{"compound": "UIr₃Si₂", "space_group": "P6/mmm, No. 191", "method": "DFT-PBE", "calculated density [g cm⁻³]": 14.67, "decomposition energy ΔE_d (compound minus competing phases) [meV atom⁻¹]": 77, "cohesive energy per atom [eV atom⁻¹]": 6.89, "total density of states (TDOS) at E_F [per eV per atom]": 0.96}
{"compound": "Co₅Be₄As", "space_group": "R3̄m, No. 166", "method": "DFT-r2SCAN", "calculated band gap [eV]": 0.00}